Calculated properties

| Formula | Symmetry | System | Method | Remark | Result |
|---|---|---|---|---|---|
| amorphous phase of Si<sub>2</sub>N<sub>2</sub>O | - | one H2 molecule, at the diffusion-path bottleneck for a single cell, surrounding ring of 5 Si and 5 N, nearest atom of the undisturbed glass 2.09 Å from the centre, closest gas–glass pair H–O at 2.21 Å | r2SCAN on r2SCAN+rVV10 geometries | not checked against measurements; a learned potential made the glass | energy barrier for permeation from the gas phase to the highest saddle point on the most favourable path through the glass 1.25 eV; migration barrier from the lowest-energy site to the highest saddle point on the most favorable path through the glass 1.13 eV |
| Ti<sub>3</sub>Rh<sub>2</sub>In<sub>3</sub> intermetallic | P-62m, no. 189 | structure optimized with r2SCAN | r2SCAN+SOC + Boltzmann transport with a constant relaxation time | the same calculation in r2SCAN missed its lab check on Hall coefficients for a constant mean free path; a component's sign depends on the scattering that is assumed; so anisotropic that a polycrystal's value can lie far from the mean | weak-field ordinary Hall coefficient at 295 K with the magnetic field along the a axis 2.32 ×10⁻¹⁰ m³/C; low-field ordinary Hall coefficient R<sub>H</sub> at 295 K for B ∥ c -8.43 ×10⁻¹⁰ m³/C; direction-averaged ordinary low-field Hall coefficient R<sub>H</sub> at 295 K (negative for electrons) -1.27 ×10⁻¹⁰ m³/C |